Computed values

Within r2SCAN, Mg-doped Al₀.₇₅Sc₀.₂₅N in the planar-constrained layered hexagonal phase (6.25% cation substitution, compensating vacancies at 2.08% of N sites) (stress-free, Al₃₃Sc₁₂Mg₃N₄₇ SQS supercell, one configuration) (remark: not checked against measurements) is found to have a lattice parameter a of 3.420 Å and a unit-cell parameter c of 4.261 Å.

Within r2SCAN, a Ga atom (bonded to 4 O; 3.27 Å from the defect) at an O vacancy (charge 0; the missing O was bonded to 1 In and 2 Zn; nearest metals Zn at 1.6 Å, Zn at 1.7 Å, In at 1.9 Å, Zn at 3.0 Å and Zn at 3.0 Å) in amorphous In-Ga-Zn oxide (In:Ga:Zn = 1:3:6) (remark: such values missed their lab check; a learned potential made the glass) is found to have a ⁷¹Ga quadrupole coupling C_Q (eQV_zz/h) of 8.6 MHz and a quadrupolar asymmetry parameter ηQ of 0.21.

Within PBE0-D3(BJ), the gas-phase reaction ZrF4(OMe2) → ZrF4 + Me2O (remark: not checked against measurements) is found to have a bond-breaking enthalpy at 298 K of 73.9 kJ mol⁻¹ and a reaction entropy ΔSr (298 K, 1 bar) of 140 J/(mol K).

Within transition-state theory on optB88-vdW//r2SCAN+rVV10, the reaction N-H* + Ru(C6H6)(chd) → N-Ru(C6H6)(chd·H)* (Ru(C6H6)(chd) = (benzene)(1,3-cyclohexadiene)ruthenium) at a full inhibitor layer of acetylacetone (enol) (bound by Hacac + NH2* → C5H7O2* + NH3; 3.4 per nm²), less one molecule per cell, on a-Si₃N₄ with 4.3 NH₂/nm² and 4.3 NH/nm² (10 Pa gas pressure, 1.16 nm² cell) (remark: not checked against measurements; a spectator ligand has slipped on or left its metal; an unconfirmed saddle; its edge-sharing tetrahedra may be unusually reactive; one patch of a glass that a learned potential made; the product can fall back, so it assumes a further step that takes 1 s; the slab has a lower form; with estimated vibrations) is found to have a base-10 logarithm of the per-site net rate in s⁻¹ at 150 °C, assuming no competing reactions of -26.9, a base-10 logarithm of the per-site net rate in s⁻¹ at 250 °C, assuming no competing reactions of -24.7 and a base-10 logarithm of the per-site net rate in s⁻¹ at 350 °C, assuming no competing reactions of -23.2.

the Br-loss channel forming CH⁻ in DEA to gaseous CHBr was studied in CCSD(T)//ωB97X-D3(BJ) (remark: not checked against measurements; a ground state's spin is unsure; spin-contaminated), where its thermochemical threshold at 0 K equals 2.07 eV.

Within PBEsol + Landauer transport, the asymmetric 35.4° grain boundary (1 -4 1)/(-11 -4 5) (Σ27) in bcc W (remark: the same calculation in r2SCAN missed its lab check; a form of nearly equal energy has another resistance) is found to have an AR of 1.36 fΩ m², an average probability that an electron coming from the (1 4̄ 1) grain is reflected of 56.6 %, an average probability that an electron coming from the (1̄1 4̄ 5) grain is reflected of 55.7 % and a Landauer conductance per unit area of 0.4119 ×10¹⁵ S/m².

Within PBEsol, tetragonal (P42/nmc) HfO2 with Ce on 12.5% of the cation sites (clamped to the polar phase's (001) plane at 0% biaxial strain, in its own lowest orientation, one quasi-random Hf28Ce4O64 cell) (remark: not checked against measurements; the tetragonal cell is distorted, and is tetragonal only on average) is found to have a minimum pseudocubic lattice parameter of 5.071 Å, an intermediate pseudo-cubic cell parameter of 5.111 Å and a longest edge of the pseudocubic cell of 5.266 Å.

Within r2SCAN, C_{Al} in corundum (Al₂O₃) (ground-state structure at each charge state q) (remark: the supercell may bias an open shell's anisotropy; not checked against measurements) is found to have a P_min (q = 0), lowest principal value of the elastic dipole tensor Pij (P > 0 for expansion) of -5.4 eV, a middle principal value of the elastic dipole tensor Pij at q = 0 (positive = expands the crystal) of -5.4 eV and a largest principal value of the elastic dipole tensor in charge state 0 (positive for lattice expansion) of 8.9 eV.

bilayer α-In₂Se₃ with AcBbA BcCaB stacking (tetrahedral sides facing each other) (biaxial strain of +1%, stacking sequence read from the bottom up, capital letters denote anions) was studied in rev-vdW-DF2 (remark: not checked against measurements; a layer's own planes slip at some shifts, so it may keep its form only by symmetry), where its valence band edge referenced to the upper vacuum level equals -6.528 eV and its conduction band edge with respect to the vacuum level above the slab equals -6.090 eV.

An O atom (bonded to 1 In, 1 Ga and 2 Zn at 1.90 to 2.38 Å) in amorphous indium gallium zinc oxide with an atomic ratio of In:Ga:Zn = 2:1:3 (defect-free, melt-quenched sample 2) was studied in HSE06 on r2SCAN geometries (remark: such values missed their lab check; a learned potential made the glass), where its oxygen-17 quadrupolar coupling C_Q equals -3.01 MHz.

Within HSE06, interstitial C near the interface of SiO2 on the polar faces of 4H-SiC (0.5 Å into the 4H-SiC from interface 1, the Si face, (0001), of 4H-SiC against SiO2, bonded to 2 C + 1 Si at charge +2, bonded to 1 C + 3 Si at charge -2) (remark: one site in one model; a lower state of another sort isn't counted; this method missed its lab check) is found to have an effective Hubbard correlation energy U of the defect at charge 0 of 1.06 eV.

The reaction Ge2H5* → GeH* + GeH4(g) (elimination from an adsorbed fragment; the group's GeH3 leaves with one of its own H atoms) at two bonded surface atoms (Si-Ge2H5 and Si-H) on otherwise hydrogen-terminated Si(110) surface (1.25 nm² supercell) was studied in rev-vdW-DF2//r2SCAN+rVV10 (remark: not checked against measurements), where its reaction energy with products at infinite separation equals 1.42 eV, its reaction energy to the adsorbed products, before desorption equals 1.15 eV and its product desorption energy equals 0.27 eV.

An O atom (bonded to 1 In, 1 Ga and 1 Zn; 3.98 Å from the defect) at an O vacancy holding one H (charge +1; as H on metal; the missing O was bonded to 2 In, 1 Ga and 1 Zn; nearest metals Ga at 2.0 Å, In at 2.0 Å, In at 2.5 Å, Zn at 2.8 Å and Zn at 3.5 Å) in reduced-density amorphous InGaZnO₄ (ρ = 4.75 g cm⁻³) was studied in LAK on r2SCAN geometries (remark: such values missed their lab check; a learned potential made the glass), where its oxygen-17 quadrupolar coupling C_Q equals 4.50 MHz.

Within rev-vdW-DF2, CH₃NH₂(a) → CH₃NH(a) + H(a) on the Mo(321) facet (remark: not checked against measurements) is found to have a ΔEr (each adsorbed species calculated separately) of -1.25 eV.

Within r2SCAN, a Tc-for-Ga substitution in gallium mononitride (GaN) (in its lowest form at each charge) (remark: not checked against measurements) is found to have a defect relaxation volume in charge state +1 at EF = E_VBM of 3.9 Å³, a relaxation volume in charge state +1 with the Fermi level at the conduction band minimum of 9.6 Å³, a dE_f/dε_∥ ((001) biaxial strain, tension positive, charge state +1, EF = E_VBM) of -129 meV/%, a lowest slope of formation energy vs. tensile strain among defect orientations, uniaxial stress along [100], charge +1, Fermi level at the valence band maximum of -48 meV/% and a maximum strain derivative of the defect formation energy over orientations, uniaxial tension along [100], charge state +1, Fermi level at the VBM of -41 meV/%.

the gas-phase dissociative ionization e⁻ + GeMe2I → GeMeI + CH3⁺ + 2 e⁻ was studied in B2GP-PLYP-D3(BJ)//ωB97X-D3(BJ) (remark: not checked against measurements), where its thermochemical threshold at 0 K equals 11.51 eV.

Within HSE06 (partly with r2SCAN force constants) + T-matrix and Boltzmann transport, Cu on B's site in BN [F-43m] (charge -2, no free-carrier scattering, 1e20 defects/cm³) (remark: the same calculation in r2SCAN missed its lab check on dopants that give free carriers; the defect's scattering is probably a little low; from a small supercell, whose images affect the defect strongly) is found to have a lattice thermal conductivity reduction at 300 K of 60 % and an added lattice thermal resistivity Δ(1/κL) at 300 K of 1.7 m K/kW.

Within ωB97M-V//ωB97X-D3(BJ), the gas-phase dissociation GaMe2(OiPr)⁻ → GaMe(OiPr)⁻ + CH3 (remark: not checked against measurements) is found to have a dissociation energy at 0 K of 1.69 eV.

Within ωB97X-D3(BJ), gaseous Te(OH)2 (name: dihydroxotellurium) is found to have a Hirshfeld atomic charge of Te of 0.30 e and a partial charge per OH ligand by Hirshfeld partitioning of -0.15 e.

Within rev-vdW-DF2, breakdown of RhH(CO)₂ already adsorbed on rhodium (111) into RhH(CO)* and CO* is found to have a transition-state Rh–O bond length for the bond being broken of 3.20 Å, a transition-state imaginary-mode wavenumber with immobile slab atoms, sign dropped of 64 1/cm, a Bader charge on the adsorbate in the transition state (net) of -0.39 e and a ZPE correction to Ea,fwd of -0.01 eV.

The reaction O-H* + MoCl5 → O-MoCl4* + HCl at a full inhibitor layer of (tert-butyl)(dimethylamino)dimethylsilane (bound by SiMe2(tBu)(NMe2) + H* → SiC6H15* + C2H7N; 2.1 per nm²) on a-SiO₂ with an OH site density of 4.1 sites/nm² (10 Pa gas pressure, 1.45 nm² cell) was studied in transition-state theory on HSE06-D3(BJ)//r2SCAN+rVV10 (remark: not checked against measurements; one patch of a glass that a learned potential made; the slab has a lower form; with estimated vibrations), where its Arrhenius activation energy of the surface reaction starting from the adsorbed state at 400 °C equals 1.33 eV, its log10 of the surface reaction rate constant relative to the adsorbed state, k in s⁻¹, T = 400 °C equals 1.4, its lg(k_rev/s⁻¹), T = 400 °C equals 8.2 and its base-10 logarithm of the reactive sticking coefficient, 400 °C equals -9.8.

a free-standing HfO₂ slab (parent phase: non-polar orthorhombic Pbcn, orientation: (011), cation layers: 8) (pristine surface, indexed using lattice parameters 4.9, 5.7 and 5.2 Å) was studied in one-shot HSE06 on r2SCAN+rVV10 orbitals and geometries (remark: not checked against measurements; the k-mesh can miss a band edge), where its E_vac − E_VBM averaged over both surfaces equals 8.23 eV, its χ (mean of both faces) equals 2.29 eV and its theoretical bandgap (counting any surface states) equals 5.9 eV.

A surface Ni atom (bonded to 4 Si, and to C and Ga of the adsorbate; 0.4 Å above the adsorbate-free surface's top heavy atom) beside intact adsorbed GaEt3 on bare, unpassivated NiSi(010) (space group No. 62, Pnma setting, b shortest) (0.89 nm⁻² coverage) was studied in r2SCAN ΔSCF on r2SCAN+rVV10 geometries (remark: its lab check passed, but had no case like this; the thin slab distorts; the surface is metastable, as it has a lower form; partly dissociated, with a bond stretched by over 18%; its calibration, in a metal, may not carry over; at best metastable, as a reacted form is lower), where its Ni 2p3/2 core-level binding energy relative to EF (calibrated against one experimental peak) equals 853.21 eV.

an O vacancy near the interface of monoclinic-phase HfO₂(001) on an amorphous SiO₂ layer (1.7 Å into the monoclinic HfO2 from interface 2, at a site bonded to 3 Hf, Fermi level at the VBM of monoclinic HfO2, against O2 molecules) was studied in HSE06 (remark: one site in one model; not converged with the cell's size; not checked against measurements), where its formation energy (q = +2) equals -1.58 eV.